Computed values

Within r2SCAN, one F atom captured by the N monovacancy in Ta₅N₆ in P6₃/mcm (F coordination: 4 Ta + 4 N) (remark: the real crystal is probably full of vacancies, unlike this ideal one) is found to have a Bader charge of F of -0.80 e and a Bader volume of F of 9.4 Å³. Within r2SCAN on r2SCAN+rVV10 geometries, an F atom (bonded to Si of the surface) of reacted HF (split into F (on Si) and H (on Si)) on bare Si(111), with adatoms and rest atoms (2×2) (areal coverage of 0.65 per square nanometer) (remark: the real surface's full reconstruction is left out; other products may be lower) is found to have a Bader charge of F (ground state) of -0.86 e, a Bader charge of F (with the core hole, counting its charge) of -0.07 e and an adsorbate's gain of Bader electrons with the core hole (which overstates the charge transfer) of 0.21. Within r2SCAN on r2SCAN+rVV10 geometries, an F atom (in C4F5; bonded to C; F-C 1.36 Å; one of 3 alike) of reacted hexafluorobutadiene (split into F (on Hf) and C4F5 (on O)) on hydroxylated m-HfO₂(-111) surface with terminal OH, bridging OH and H₂O coverages of 2.3, 2.3 and 2.3 nm⁻² (areal coverage of 0.76 per square nanometer) (remark: other products may be lower) is found to have a Bader charge of F (ground state) of -0.65 e, a Bader charge of F (with the core hole, counting its charge) of 0.06 e, an adsorbate's gain of Bader electrons with the core hole (which overstates the charge transfer) of 0.15 and a range of the initial-state F 1s shifts over the like atoms (highest less lowest) of 0.49 eV. An F atom (bonded to Ta, and to 2 Mo of the surface) of intact adsorbed TaF5 on adsorbate-free Mo(110) (areal coverage of 0.89 per square nanometer) was studied in r2SCAN on r2SCAN+rVV10 geometries (remark: partly dissociated, with a bond stretched by over 18%), where its Bader charge of F (ground state) equals -0.75 e, its Bader charge of F (with the core hole, counting its charge) equals -0.08 e and its adsorbate's gain of Bader electrons with the core hole (which overstates the charge transfer) equals 0.52. Within r2SCAN on r2SCAN+rVV10 geometries, an F atom (bonded to Si; one of 2 alike) of intact adsorbed SiF4 on hydroxylated anatase TiO₂(001) at a terminal OH coverage of 4.7 nm⁻² (areal coverage of 0.78 per square nanometer) (remark: the real surface's full reconstruction is left out) is found to have a Bader charge of F (ground state) of -0.82 e, a Bader charge of F (with the core hole, counting its charge) of 0.01 e, an adsorbate's gain of Bader electrons with the core hole (which overstates the charge transfer) of 0.14 and a range of the initial-state F 1s shifts over the like atoms (highest less lowest) of 0.20 eV. Within r2SCAN on r2SCAN+rVV10 geometries, an F atom (in CH3F4W; bonded to W; accepting an H bond from O; one of 4 alike) of the adsorbed product of the step O-WF5* + AlMe3 → O-WMeF4* + AlMe2F (earlier: WF6 binds at O-H and loses F as HF) on hydroxylated α-cristobalite SiO₂(101) (single silanols, 4.9 OH/nm²) (areal coverage of 0.61 per square nanometer) (remark: the product may have lower forms) is found to have a Bader charge of F (ground state) of -0.62 e, a Bader charge of F (with the core hole, counting its charge) of 0.03 e, an adsorbate's gain of Bader electrons with the core hole (which overstates the charge transfer) of 0.18 and a range of the initial-state F 1s shifts over the like atoms (highest less lowest) of 0.46 eV. A surface F atom (bonded to Al, and to Zn of the adsorbate; 0.1 Å below the adsorbate-free surface's top heavy atom; one of 3 alike) beside reacted ZnEt2 (split into C2H5Zn (on F) and C2H5 (on Al)) on AlN(0001) with 75% F coverage relative to the top-layer Al sites (areal coverage of 1.00 per square nanometer) was studied in r2SCAN on r2SCAN+rVV10 geometries (remark: the slab has an unscreened polarization field; other products may be lower), where its Bader charge of F (ground state) equals -0.85 e, its Bader charge of F (with the core hole, counting its charge) equals -0.05 e and its range of the initial-state F 1s shifts over the like atoms (highest less lowest) equals 0.29 eV. An F atom (in CF; bonded to C) of reacted CF2 (split into CF (on Si and Ti) and F (on Ti)) on clean C54-TiSi₂(001) (areal coverage of 0.64 per square nanometer) was studied in r2SCAN on r2SCAN+rVV10 geometries (remark: the thin slab distorts; the surface is metastable, as it has a lower form; other products may be lower), where its Bader charge of F (ground state) equals -0.66 e, its Bader charge of F (with the core hole, counting its charge) equals 0.00 e and its adsorbate's gain of Bader electrons with the core hole (which overstates the charge transfer) equals 0.67. Within r2SCAN on r2SCAN+rVV10 geometries, an F atom (in F2S; bonded to S; one of 2 alike) of reacted SF4 (split into F2S (on Co) and 2 × F (on Co)) on bare Co(0001) (coverage 1.19 per nm²) (remark: other products may be lower) is found to have a Bader charge of F (ground state) of -0.64 e, a Bader charge of F (with the core hole, counting its charge) of 0.00 e and an adsorbate's gain of Bader electrons with the core hole (which overstates the charge transfer) of 0.81. Within r2SCAN on r2SCAN+rVV10 geometries, an F atom (in F5Mo; bonded to Mo, and to In of the surface; F-Mo 1.93 Å, F-surface In 2.30 Å; one of 2 alike) of reacted MoF6 (split into F5MoO (with O from the slab, on In) and F (on In)) on In₂O₃(111) (bixbyite, clean surface) (areal coverage of 0.56 per square nanometer) (remark: other products may be lower) is found to have a Bader charge of F (ground state) of -0.67 e. Within r2SCAN on r2SCAN+rVV10 geometries, an F atom (bonded to Mo, and to Zn of the surface; one of 2 alike) of intact adsorbed MoF6 on fluorinated ZnO(10-10) surface of wurtzite, 11.9 F per nm² (areal coverage of 0.75 per square nanometer) (remark: the surface is metastable, as it has a lower form; partly dissociated, with a bond stretched by over 18%; at best metastable, as a reacted form is lower; a bond of the surface opens) is found to have a Bader charge of F (ground state) of -0.69 e, a Bader charge of F (with the core hole, counting its charge) of -0.02 e, an adsorbate's gain of Bader electrons with the core hole (which overstates the charge transfer) of 0.23 and a range of the initial-state F 1s shifts over the like atoms (highest less lowest) of 0.18 eV. Within r2SCAN on r2SCAN+rVV10 geometries, an F atom (bonded to C, and to Zr of the surface) of intact adsorbed octafluorocyclobutane on hydroxylated (-111) surface of monoclinic ZrO₂ with 4.5 bridging OH groups per nm² (areal coverage of 0.75 per square nanometer) is found to have a Bader charge of F (ground state) of -0.67 e, a Bader charge of F (with the core hole, counting its charge) of 0.04 e and an adsorbate's gain of Bader electrons with the core hole (which overstates the charge transfer) of 0.07.